First-principles data

Q: What does HSE06 give for rock-salt tantalum carbide [Fm-3m, cubic] (under biaxial strain of +1.6% in the (110) plane) (remark: doubtful)?
A: The strain energy per atom is 12.29 meV per atom.

Task: estimate the GAM result for SrRu2O6 [P-31m] (-0.8% biaxial strain in the (10-10) plane).
Answer: strain energy per atom 0.910 meV per atom and average in-plane stress (σ$_{xx}$ + σ$_{yy}$)/2 (tensile > 0) -0.977 GPa

Q: What does r2SCAN give for Mg$_2$Pb$_3$S$_3$Se$_2$ [R-3m, rhombohedral] (under biaxial strain of +2% in the (10-10) plane)?
A: The strain energy per atom is 6.075 meV per atom and the average in-plane stress (σ$_{xx}$ + σ$_{yy}$)/2 (tensile > 0) is 1.984 GPa.

Q: What does optPBE-vdW give for MgZn5S4Se2 [P3m1] (-2% biaxial strain in the (0001) plane)?
A: The strain energy per atom is 7.381 meV per atom and the average in-plane stress (σ$_{xx}$ + σ$_{yy}$)/2 (tensile > 0) is -2.608 GPa.

Q: What does r2SCAN give for Hg4Se3Te [R3m] (+2.4% biaxial strain in the (11-20) plane, other dimensions held)?
A: The strain energy per atom is 11.03 meV per atom and the average in-plane stress (σ$_{xx}$ + σ$_{yy}$)/2 (tensile > 0) is 2.257 GPa.

Task: estimate the r2SCAN result for K$_2$LiScI$_2$Br$_4$ [I4/m, tetragonal] (under biaxial strain of +0.75% in the (110) plane).
Answer: strain energy per atom 0.366 meV per atom and average in-plane stress (σ$_{xx}$ + σ$_{yy}$)/2 (tensile > 0) 0.239 GPa

Task: estimate the CHGNet 0.3.0 (machine-learned potential) result for CsCl-type iron monosilicide (under biaxial strain of -1% in the (110) plane).
Answer: strain energy per atom 1.545 meV per atom and average in-plane stress (σ$_{xx}$ + σ$_{yy}$)/2 (tensile > 0) -2.635 GPa

Q: What does HSE12s give for MnCo$_2$Al [Fm-3m, cubic] (under biaxial strain of +0.8% in the (001) plane) (remark: doubtful)?
A: The strain energy per atom is 0.856 meV per atom and the average in-plane stress (σ$_{xx}$ + σ$_{yy}$)/2 (tensile > 0) is 1.209 GPa.

Task: estimate the HSE06 result for Pb$_4$SnS$_3$Se$_2$ [Imm2, orthorhombic] ((100) plane strained biaxially by -3%, remaining dimensions unchanged).
Answer: strain energy per atom 21.45 meV per atom and average in-plane stress (σ$_{xx}$ + σ$_{yy}$)/2 (tensile > 0) -4.655 GPa

Task: estimate the PBEsol result for ZrPtGe [F-43m, cubic] (under biaxial strain of -4.5% in the (001) plane).
Answer: strain energy per atom 53.57 meV per atom and average in-plane stress (σ$_{xx}$ + σ$_{yy}$)/2 (tensile > 0) -9.886 GPa

Q: What does r2SCAN give for Ca$_3$Sn$_2$PbTe$_6$ [C2/m, monoclinic] (under biaxial strain of +0.5% in the (001) plane)?
A: The strain energy per atom is 0.456 meV per atom and the average in-plane stress (σ$_{xx}$ + σ$_{yy}$)/2 (tensile > 0) is 0.433 GPa.

Q: What does SCAN give for CsRbNaAlH$_6$ [F-43m, cubic] (under biaxial strain of +0.5% in the (001) plane)?
A: The strain energy per atom is -0.007 meV per atom and the average in-plane stress (σ$_{xx}$ + σ$_{yy}$)/2 (tensile > 0) is 0.239 GPa.